Computed values

Formula & System & Theory & Remark & Energy change on ligand uptake [eV] \\
\hline
YF3(010) + 1 YF3 unit & reaction Y* + F* + Hacac(g) → Y(acac)* + HF(g) at the added Y atom (originally bonded to 6 F), 1.66 nm² surface cell & r2SCAN+rVV10 & not checked against measurements & -0.47 \\
anatase TiO2(101) covered with 10.3 F per nm² & reaction Ti(HCOO)2* + F* + HCOOH(g) → Ti(HCOO)3* + HF(g) at a top Ti atom (originally bonded to 4 O and 2 F), 1.16 nm² surface cell & rev-vdW-DF2//r2SCAN+rVV10 & not checked against measurements & 0.43 \\
ScF3(100) at its fivefold site & reaction Sc(C2H5)* + F* + C2H6(g) → Sc(C2H5)2* + HF(g) at a top Sc atom (originally bonded to 5 F), 1.62 nm² cell & ωB97M-V//r2SCAN+rVV10 & not checked against measurements; includes a rearrangement of the surface & 2.51 \\
ZnF2 surface with (101) orientation & reaction Zn(CH3)* + F* + Al(CH3)3(g) → Zn(CH3)2* + AlF(CH3)2(g) at a top Zn atom (originally bonded to 5 F), 1.32 nm² surface cell & HSE06-D3(BJ)//r2SCAN+rVV10 & not checked against measurements; a state may be metastable & 0.02 \\
BaF2(111) & reaction Ba* + F* + H(Me2amd)(g) → Ba(Me2amd)* + HF(g) (Me2amd = N,N'-dimethylacetamidinate) at a top Ba atom (originally bonded to 7 F), 1.48 nm² cell & r2SCAN+rVV10 & not checked against measurements & 1.31 \\
fluorinated monoclinic HfO2(-111) surface at a F coverage of 18.3 nm⁻² & reaction Hf(NMe2)2* + F* + Ga(NMe2)3(g) → Hf(NMe2)3* + GaF(NMe2)2(g) at a top Hf atom (originally bonded to 6 F; already out on the surface, 6.3 Å from its lattice site), surface: rebuilt, cell area: 1.31 nm² & RPBE//r2SCAN+rVV10 & not checked against measurements; includes a rearrangement of the surface; the last uptake includes an O atom's return to its site; the surface has many rebuilt forms, and lower ones may exist; the surface is metastable, as it has a lower form & -0.01 \\
fluorinated α-Al2O3(0001), with 10.2 F per nm² & reaction Al* + CH3CN(g) → Al(CH3CN)* at a top Al atom (originally bonded to 3 F and 3 O), in a rebuilt form of the surface, 1.37 nm² cell & r2SCAN+rVV10 & not checked against measurements; the surface has many rebuilt forms, and lower ones may exist & -2.07 \\
HfF4(-111) & reaction Hf(NMe2)2* + F* + Ga(NMe2)3(g) → Hf(NMe2)3* + GaF(NMe2)2(g) at a top Hf atom (originally bonded to 6 F), 1.78 nm² cell & rev-vdW-DF2//r2SCAN+rVV10 & not checked against measurements; a state may be metastable & 0.46 \\
(01-12) surface of α-AlF3 at its hexacoordinate site & reaction Al(OH)2* + F* + H2O(g) → Al(OH)3* + HF(g) at a top Al atom (originally bonded to 6 F), 1.92 nm² surface cell & r2SCAN+rVV10 & not checked against measurements; a state may be metastable & 0.15 \\
chlorinated m-HfO2(-111) with 9.2 Cl/nm² & reaction Hf(acnac)* + Cl* + Hacnac(g) → Hf(acnac)2* + HCl(g) (acnac = 4-iminopent-2-en-2-olate) at a top Hf atom (originally bonded to 4 O and 3 Cl), 1.31 nm² surface cell & HSE06-D3(BJ)//r2SCAN+rVV10 & not checked against measurements; includes the strain of a crowded layer; may include a rearrangement of the surface & -0.27 \\
LaCl3 surface with (10-10) orientation & reaction La(OCH3)* + Cl* + CH3OH(g) → La(OCH3)2* + HCl(g) at a top La atom (originally bonded to 8 Cl), 1.96 nm² surface cell & ωB97M-V//r2SCAN+rVV10 & not checked against measurements & 0.46 \\
SrF2(111) & reaction Sr* + F* + HNMe2(g) → Sr(NMe2)* + HF(g) at a top Sr atom (originally bonded to 7 F), 1.29 nm² cell & ωB97M-V//r2SCAN+rVV10 & not checked against measurements & 2.22 \\
GaN(0001), with three F for every four top Ga atoms & reaction Ga* + F* + C2H6(g) → Ga(C2H5)* + HF(g) at a top Ga atom (originally bonded to 3 N and 3 F), 1.40 nm² cell & rev-vdW-DF2//r2SCAN+rVV10 & not checked against measurements; the polar slab has an unscreened field & 0.75 \\
bare CaO(100) & reaction Ca(HCOO)* + HCOOH(g) → Ca(HCOO)2* + H* (on O) at a top Ca atom (originally bonded to 5 O), 1.37 nm² cell & ωB97M-V//r2SCAN+rVV10 & not checked against measurements; a state may be metastable & -2.00 \\
amorphous HfOF2 & reaction Hf(NMe2)3* + F* + HNMe2(g) → Hf(NMe2)4* + HF(g) at a top Hf atom (originally bonded to 6 F), 1.39 nm² cell & RPBE//r2SCAN+rVV10 & not checked against measurements; one site of one small amorphous model & 2.01 \\
clean (100) surface of CoO & reaction CoCl2* + PMe3(g) → CoCl2(PMe3)* at a top Co atom (originally bonded to 5 O), 1.42 nm² surface cell & rev-vdW-DF2//r2SCAN+rVV10 & not checked against measurements; includes a rearrangement of the surface; its electronic state is in doubt & -1.53 \\